Simulation summary

Crystal, Symmetry, System, Method, Remark, Result
SiHF_ads → SiF_ads + H_ads on silicon-terminated tetragonal MoSi2(112), -, -, optB88-vdW//rev-vdW-DF2, not checked against measurements; the surface itself rearranges, reaction energy (each species adsorbed separately) -0.03 eV
single Fe atom on freestanding 1T-PtS2 monolayer with two S vacancies at nearest sites on opposite faces, -, -, HSE06+rVV10 on r²SCAN+rVV10 geometries, the same calculation in r2SCAN+rVV10 missed its lab check; the empty opening is metastable, energy relative to the free atom (at the transition state for passing through) -3.02 eV; energy relative to an adatom on the pristine sheet (at the transition state for passing through) -1.43 eV
a-In-Zn-O (cation ratio In:Zn = 1:3), -, "In atom (neighbours O at 2.11, 2.11, 2.13, 2.13 and 2.18 Å; nearest metal Zn at 3.00 Å; 3.53 Å from the defect) at interstitial H (charge 0; as H on metal; nearest metals Zn at 1.7 Å, Zn at 2.1 Å, Zn at 2.5 Å, Zn at 2.8 Å and Zn at 3.1 Å)", LAK on r²SCAN geometries, a learned potential made the glass; the structure isn't a minimum in HSE06; the isotropic part lacks core polarization; this form is never the stable one in HSE06, isotropic ¹¹⁵In hyperfine coupling -27.2 MHz; principal ¹¹⁵In hyperfine value (smallest in size) -26.3 MHz; principal ¹¹⁵In hyperfine value (middle in size) -27.0 MHz; principal ¹¹⁵In hyperfine value (largest in size) -28.3 MHz
"Si(SiH3)2(OH)-SiH3 + OH⁻ + N(CH3)4⁺ (aqueous Si–Si cleavage, Si cluster model)", -, "3 more waters included explicitly, 1 mol dm⁻³ etchant with its components already associated, proceeds associatively", LC-ωPBE-D3(BJ)/SMD//B3LYP-D4, this method missed its lab check, Gibbs energy of the product complex relative to the separated reactants (25 °C) -85.4 kJ/mol
amorphous 1:1:4 indium-gallium-zinc oxide, -, "O atom (bonded to 1 In and 3 Zn at 2.00 to 2.11 Å), pristine, quenched model 1", LAK on r²SCAN geometries, such values missed their lab check; a learned potential made the glass, quadrupole coupling C_Q of ¹⁷O 3.10 MHz
C substituting for Si at the coincidence interface of tetragonal MoSi2(110) with β-Si3N4(0001), -, "one solute atom per 0.53 nm², with Si3N4 strained 3.1% and 2.8% to fit a 3:1 surface-cell match at 29.9° rotation", r²SCAN, "not checked against measurements; an idealized interface, with no sites tried inside the Si3N4; the fracture surfaces are metastable", free-surface segregation energy from a substitutional site in bulk MoSi2 (negative if bound) (solute on the MoSi2 fracture surface) -1.60 eV
wurtzite AlN with La on 25% of the cation sites, -, "stress-free, one quasi-random Al36La12N48 cell, lowest unconstrained path found for polarization reversal in 48 formula units", r²SCAN, not checked against measurements, switching barrier 48.7 meV per formula unit
CH3-terminated amorphous SiO2 (4.1 Si-CH3 nm⁻²), -, "Cl atom (in BCl2; bonded to B; one of 2 alike) of reacted BCl3 (split into CH3BCl2 (with CH3 from the slab, with no bond to the surface) and Cl (on Si)), at a coverage of 0.69/nm²", PBEsol ΔSCF on r²SCAN+rVV10 geometries, "not checked against measurements; one small patch, and a learned potential made the glass; other products may be lower", core-level Cl 2p3/2 binding-energy shift (relative to Cl bonded to B in gaseous BCl3) -1.51 eV
amorphous 1:1:2 indium-gallium-zinc oxide, -, "Zn atom (bonded to 4 O; 2.57 Å from the defect) at interstitial H (charge +1; as a hydroxyl; nearest metals Ga at 2.5 Å, Zn at 2.6 Å, Zn at 2.6 Å, Ga at 2.7 Å and In at 2.7 Å)", r²SCAN, "not checked against measurements; a learned potential made the glass; without the cell's charged background, about 0.2 eV higher per unit of positive charge; with the core hole its sign may differ", initial-state Zn 1s binding-energy shift (relative to its element's mean in the defect-free film) 0.23 eV; initial-state Zn 1s binding-energy shift (relative to the same atom without the defect) 0.21 eV
B2 AuZn, Pm-3m, r2SCAN structure, r²SCAN+SOC, the lattice has imaginary phonons at 295 K in one or more functionals, ballistic conductance per area (across the (001) plane) 0.897 ×10¹⁵ S/m²; ballistic conductance per area (across the (110) plane) 0.881 ×10¹⁵ S/m²; ballistic conductance per area (across the (111) plane) 0.917 ×10¹⁵ S/m²
GaN:Be (P6₃mc) with [Be] = 6.1×10²⁰ cm⁻³ (1.39% of Ga sites), -, "neutral dopants in a periodic supercell, undoped r2SCAN lattice parameters, without SOC", LAK on r²SCAN geometries, not checked against measurements, Fermi level below the valence band edge (undoped host with as many holes in jellium) 0.103 eV
gas-phase reaction Ir(C5Me5)(chd) → Ir(C5Me5) + chd, -, "chd: 1,3-cyclohexadiene", a collision-limit estimate on ωB97M(2)//PBE0-D3(BJ), not checked against measurements, log10 of an upper bound on the high-pressure rate constant in s⁻¹ (200 °C) -32.0; log10 of an upper bound on the high-pressure rate constant in s⁻¹ (300 °C) -22.6; log10 of an upper bound on the high-pressure rate constant in s⁻¹ (400 °C) -16.0